AbC BaC-stacked SnSSe on SnS₂, with SnSSe ordered Se-Sn-S from the bottom (sites lettered from the bottom, anions in capitals, strained to a common lattice) was studied in HSE06-D3(BJ) on r2SCAN+rVV10 geometries (remark: not checked against measurements), where its electrostatic potential step Δφ across the slab (vacuum above minus below) equals -290.6 mV.

An O atom (neighbours Zn at 1.84 Å (which has 3 O), Ga at 1.94 Å (5 O), In at 2.19 Å (6 O); 2.63 Å from the defect) at interstitial H (charge -1; as H on metal; nearest metals Zn at 1.8 Å, In at 2.0 Å, Zn at 2.0 Å, Ga at 3.1 Å and Zn at 3.6 Å) in amorphous oxide with a metal composition of In:Ga:Zn = 1:3:2 was studied in HSE06 on r2SCAN geometries (remark: such values missed their lab check; a learned potential made the glass; usually not the lowest form at this charge; includes a lasting rearrangement of the glass; the sign means little, as η is near 1), where its ¹⁷O NMR quadrupolar coupling parameter C_Q equals 4.05 MHz and its quadrupolar asymmetry parameter η_Q equals 0.99.

Within HSE06 on r2SCAN geometries, H-doped MgZnO₂ (Pmc2₁), 3.12% H_O, 1.3×10²¹ cm⁻³ (ordered alloy, periodic array of neutral dopants, site beside 2 Mg and 2 Zn, at the undoped r2SCAN lattice, site symmetry m, no spin-orbit coupling) (remark: this method missed its lab check; another form is close in energy, and other methods may prefer it) is found to have an electron optical effective mass of 0.593 m₀ and a ħω_p of 1.75 eV.

SiH(NMe2)3 adsorbed on a free monolayer of WSe2 (coverage 0.66 per nm², intact) was studied in r2SCAN+rVV10, where its net atoms-in-molecules (Bader) charge on the adsorbate equals -0.01 e and its vacuum level shift ΔE_vac due to adsorption equals -0.28 eV.

an antiparallel bilayer of GaSe-type InS on SnSe2 in AbC CbbC stacking (sites lettered from the bottom, anions in capitals, strained to a common lattice) was studied in rev-vdW-DF2 (remark: not checked against measurements; sensitive to the choice of valence shells), where its energy relative to AbC AccA stacking equals 80.73 meV per unit cell and its interlayer distance between facing atomic planes equals 3.701 Å.

Within LDA, polar orthorhombic (Pca21) ZrO2 with Be on 3.12% of the cation sites and compensating vacancies on 1.56% of the O sites ((001) film at 0% biaxial strain, one quasi-random Zr31BeO63 cell, lowest unconstrained path found for polarization reversal in 32 formula units) (remark: not checked against measurements) is found to have a polarization switching barrier of 15.2 meV per formula unit.

Within r2SCAN+rVV10, the reaction O-InMe2* + OH → O-InMe(OH)* + Me (ligand's substitution by a radical; following O-H* + InMe3 → O-InMe2* + CH4; the grafted In is bonded to one O and one OH of the surface) on low-cristobalite SiO₂(101) carrying 4.9 single (Q³) SiOH groups per 100 Å² (1.63 nm² cell) is found to have a computed gap between the highest occupied and lowest unoccupied levels of the unreacted thin slab (surface states included) of 5.19 eV and a computed HOMO–LUMO gap of the thin slab after reaction (including surface states, any gaseous by-product removed) of 5.51 eV.

gaseous Co(CO)3 (name: tricarbonylcobalt) was studied in binary-encounter-Bethe (BEB) theory on G0W0 levels//ωB97X-D3(BJ) (remark: not checked against measurements), where its total cross section for ionization by electron impact at 8 eV equals 0.0252 Å², its total cross section for ionization by electron impact at 10 eV equals 0.374 Å², its total cross section for ionization by electron impact at 12 eV equals 0.873 Å², its total cross section for ionization by electron impact at 15 eV equals 1.54 Å², its total cross section for ionization by electron impact at 20 eV equals 3.64 Å² and its total cross section for ionization by electron impact at 30 eV equals 7.49 Å².

Be on C's site next to a vacancy of C in C in Fd-3m (net spin 1 μB at charge +1 and 0 μB at charge 0) was studied in DD-r2SCAN (remark: such values missed their lab check), where its Franck–Condon relaxation energy in charge state +1 after a vertical transition from charge state 0 equals 0.16 eV, its Huang–Rhys factor S for relaxation in charge state +1 from the geometry of charge state 0 equals 2.5, its effective harmonic phonon energy of the q = +1 potential energy curve in the +1/0 configuration coordinate diagram equals 65 meV, its Franck–Condon relaxation energy in charge state 0 after a vertical transition from charge state +1 equals 0.18 eV, its Huang–Rhys factor S for relaxation in charge state 0 from the geometry of charge state +1 equals 2.6 and its effective harmonic phonon energy of the q = 0 potential energy curve in the +1/0 configuration coordinate diagram equals 69 meV.

Within RPBE, B impurity at a Σ19 [11̄0](331) symmetric tilt GB in fcc Cu (one solute atom per 1.11 nm²) (remark: only its sign in r2SCAN was checked against measurements) is found to have an effect of solute on work of separation, per solute atom, Rice-Wang (positive = cohesion-enhancing, negative = embrittling), without solute rearrangement to other surface sites of 0.91 eV.

Mo(NH₂)₂Cl₃ + NH₃ → Mo(NH₂)₃Cl₂ + HCl (gas-phase protonolysis) was studied in ωB97X-D3(BJ), where its activation entropy ΔS‡ at 298 K and 1 bar for the doublet pathway from isolated reactants equals -150.9 J/(mol K) and its zero-point energy of the doublet transition state relative to the separated reactants equals -6.2 kJ/mol.

Cr incorporated on the In sublattice in InAs (charge +1, 2 unpaired electrons, no free-carrier scattering) was studied in PBEsol (partly with r2SCAN force constants) + T-matrix and Boltzmann transport (remark: the same calculation in r2SCAN missed its lab check on dopants that give free carriers; the defect's scattering is probably a little low; leaves out scattering by the defect's spin or reorientation; the host's gap nearly or wholly closes in this functional; sensitive to a small gap between the defect's levels), where its defect concentration n_d that lowers κ_L by 10% at 300 K equals 1.7e+19 per cm³ and its defect concentration n_d that lowers κ_L by 50% at 300 K equals 2.8e+20 per cm³.

An O atom (bonded to 2 In and 2 Zn; 2.75 Å from the defect) at an O vacancy holding one H (charge -1; as H on metal; the missing O was bonded to 1 In and 3 Zn; nearest metals Zn at 1.9 Å, Zn at 2.0 Å, Zn at 2.1 Å, In at 2.6 Å and Zn at 3.1 Å) in amorphous In-Zn oxide (In:Zn = 1:5) was studied in r²SCAN (remark: such values missed their lab check; a learned potential made the glass; metals trap two of the electrons, and in HSE06 such forms are almost never as stable as charge +1), where its ¹⁷O NMR quadrupolar coupling parameter C_Q equals 1.89 MHz and its quadrupolar asymmetry parameter η_Q equals 0.78.

interstitial H near the interface of SiO2 on Si0.5Ge0.5(001) strained to Si (0.4 Å into the amorphous SiO2 from interface 2, bonded to 1 Si at charge +1, bonded to 1 Si at charge -1) was studied in HSE (remark: one site in one model; shallow levels aren't counted; includes a wider rearrangement of the stack; its rebonding leaves an atom further out short of a bond; its depth differs with its charge), where its stable charge state q at E_F = E_V (Si₀.₅Ge₀.₅) equals 1 e and its q (E_F at Si₀.₅Ge₀.₅ CBM) equals -1 e.

B trapped at a vacancy of Sc in ScAl in Pm-3m (B next to 4 Al and 3 Sc) was studied in r²SCAN, where its lowest of the three local vibrational mode energies of B (host atoms fixed) equals 36 meV, its B vibrational energy ħω (middle of three modes, frozen host lattice) equals 36 meV and its highest vibrational mode energy ħω of B (host atoms fixed) equals 53 meV.

Pd(111) with subsurface interstitial O (the most weakly bound atom of an adsorbed layer of 5.0 O atoms/nm² (3 per cell), with the others left on the surface, most stable site up to 2.15 Å deep) was studied in RPBE on rescaled rev-vdW-DF2 geometries (remark: the same calculation in rev-vdW-DF2 missed its lab check on pure metals), where its ΔE vs. O(ads) equals 0.95 eV.

Within r2SCAN+rVV10, an antiparallel bilayer of H-WTe2 on GaS sliding from AbbA BaB to AbbA CbC stacking (sites lettered from the bottom, anions in capitals, strained to a common lattice) (remark: not checked against measurements) is found to have a unit-cell parameter of 3.559 Å, an in-plane strain ε_xx = ε_yy of the GaS layer of -0.49 %, a biaxial strain of the H-WTe2 layer of 0.51 %, a change in electrostatic potential difference across the slab (vacuum above minus vacuum below) of -13.3 mV, an out-of-plane 2D switchable polarisation (magnitude of ΔP_z/2) of 0.059 pC/m and an interlayer binding energy (in AbbA BaB stacking) of 18.14 meV/Å².

Within r2SCAN on HSE06 geometries, Nb on Zr's site next to Si on Zr's site in monoclinic ZrO2 in P21/c (charge -1, spin 1, about C1 symmetry, nucleus: O with 3 Zr at 2.15 to 2.22 Å and 1 Nb at 2.30 Å, 2.3 Å from the atom with the most spin) is found to have a ¹⁷O C_Q of -1.34 MHz and a spin density integrated over the atom's Voronoi cell of 0.042 electrons.

Within harmonic transition-state theory on r2SCAN+rVV10//rev-vdW-DF2, SiCl₄* → SiCl₃* + Cl* on Si-terminated tetragonal WSi₂(112) with 8.0 Cl/nm² preadsorbed (1.24 nm² cell) (remark: the same calculation in rev-vdW-DF2 missed its lab check on clean surfaces' barriers; the layer has a lower arrangement that the search missed; the barrier may be too high, as the path starts above the reactants' lowest state; the surface itself rearranges; the layer rearranges into a higher form than its reference, and a lower one may exist; may include a further rebuilding of the surface; may be too fast, as any rise to the separated fragments isn't counted) is found to have a log10 of the reactive sticking coefficient at 300 °C, neglecting site blocking by the layer of -29.7.

Within r²SCAN, Zn incorporated on the Sn sublattice in rutile SnO₂ in P4₂/mnm, No. 136 (net spin 1 μB at charge -1 and 0 μB at charge -2) is found to have a generalised configuration coordinate offset ΔQ between the -1 and -2 charge states of 1.04 amu^½ Å and a maximum ionic displacement between the -1 and -2 charge states of 0.06 Å.

the aqueous cleavage of the Si-O bond of Si(OSiH3)2(O⁻)-OSiH3 (a cluster model of SiO2 in an alkali) by water (helped by H3PO4) (3 further explicit waters, etchant at 1 mol/L, associative path) was studied in LC-ωPBE-D3(BJ)/SMD//B3LYP-D4 (remark: this method missed its lab check; the change with temperature is unreliable), where its lg(k/s⁻¹) per bond from Eyring theory at 80 °C and c(etchant) = 1 mol/L equals 4.6 and its lg(k/s⁻¹) per bond from Eyring theory at 160 °C and c(etchant) = 1 mol/L equals 5.9.

gaseous ZnCl(OCH2CF3) (name: chloro(2,2,2-trifluoroethoxo)zinc) was studied in binary-encounter-Bethe (BEB) theory on G0W0 levels//ωB97X-D3(BJ) (remark: this method missed its lab check), where its peak electron-impact TICS equals 14.7 Å².

Within LAK on r2SCAN geometries, an O atom (bonded to 1 In and 3 Ga; 3.97 Å from the defect) at interstitial H (charge -1; as a hydroxyl; nearest metals Ga at 2.5 Å, Ga at 2.5 Å, Ga at 2.5 Å, Ga at 2.6 Å and In at 2.8 Å) in amorphous In-Ga mixed oxide with a molar In-to-Ga ratio of 1:2 (remark: such values missed their lab check; a learned potential made the glass; metals trap two of the electrons, and in HSE06 such forms are almost never as stable as charge +1; includes a lasting rearrangement of the glass; the sign means little, as η is near 1) is found to have a ¹⁷O NMR quadrupolar coupling parameter C_Q of 2.10 MHz.

Mo on the Si site at the (113) twin boundary in C54 TiSi₂ (most stable site, one solute atom per 0.72 nm², with a the shortest axis and c the longest) was studied in r²SCAN, where its distance from the Mo solute to the nearest Si atom equals 2.62 Å, its distance from the Mo solute to the nearest Ti atom equals 2.64 Å, its Q_Bader(Mo solute) equals 0.09 e and its volume of the Voronoi polyhedron around the Mo solute equals 15.1 Å³.

Mo incorporated on the Zn sublattice in Zn₄SeS₃ in P4̄3m, No. 215 (an ordered alloy) was studied in DD-RSH-CAM, where its emission bandwidth at 300 K for hole capture by a center of charge 0 equals 0.34 eV.

Within HISS, an oxygen vacancy close to the Si(001)–SiO₂ interface in structural model 3 (0.4 Å into the amorphous SiO2 from interface 1) (remark: one site in one model; a metastable level in HSE06; the same calculation in HSE06 missed its lab check) is found to have an E(+2/+1) − E_V, with E_V of Si of 0.38 eV.

Within r²SCAN, Bi diffusion along the coincidence interface of Cu(111) with N-terminated TiN(111) (matched at 4:3 surface cells, rotated by 30°, TiN strained by -2.4% and -2.4%) (remark: this method missed its lab check; an idealized interface) is found to have a relative stability of substitutional Bi (energy above the lowest-energy Bi state there) of 0.41 eV and an energy of the Bi_Cu–V_Cu pair relative to the most stable Bi state there of 0.00 eV.

The reaction Cu(THF)* + THF(g) → Cu(THF)2* at a top Cu atom (originally bonded to 3 Cl) on CuCl(110) (1.60 nm² cell) was studied in ωB97M-V//r2SCAN+rVV10 (remark: not checked against measurements; a state may be metastable; the whole slab distorted, so it may not be the real surface), where its reaction energy of ligand uptake equals -0.39 eV.

The etch step OH(g) → OH (on the site's own Si and its neighbour Si), with the surface's Si-Si parted (the first reaction of OH• near the Si-Si back bond of (*Si)(*SiH)2Si(OH)) on Si(110):H with one H per top Si (1.25 nm² cell) was studied in HSE06-D3(BJ)//r2SCAN+rVV10 with a CCSD(T) cluster correction (remark: not checked against measurements), where its reaction energy ΔE_r from the isolated reactants to the product equals -1.89 eV.

Ni(CH₂CHCH₂)₂ + CH₃CH₂OH → Ni(CH₂CHCH₂)(CH₃CH₂O) + CH₃CHCH₂ (gas-phase protonolysis) was studied in ωB97M-V//ωB97X-D3(BJ), where its Eckart tunnelling factor κ at 100 °C for the highest TS equals 1, its Eckart tunnelling factor κ at 200 °C for the highest TS equals 1, its Eckart tunnelling factor κ at 300 °C for the highest TS equals 1 and its Eckart tunnelling factor κ at 400 °C for the highest TS equals 1.

The adsorbed product of the step SiH3(NiPr2) → SiH3* + NiPr2* on bare Ge(100), with buckled dimers (p(2×2)) (coverage 0.78 per nm²) was studied in r2SCAN on r2SCAN+rVV10 geometries (remark: the product may have lower forms), where its vacuum level (VL) shift due to the adsorbate, referenced to the adsorbate-free surface equals -0.42 eV.

the reaction Mo(CH2CHCH2)Cp(CO)2* → Mo(CH2CHCH2)(CO)2* + (Cp)* on Mo(321) precovered with 1.8 CH2CHCH2 per nm² (1.67 nm² cell) was studied in RPBE//rev-vdW-DF2 (remark: the layer rearranges into a higher form than its reference, and a lower one may exist; an adsorbate's ring lies on the surface, and has nearly left its metal; the search may have missed a lower arrangement of the layer), where its activation energy from the adsorbed reactant equals 0.70 eV.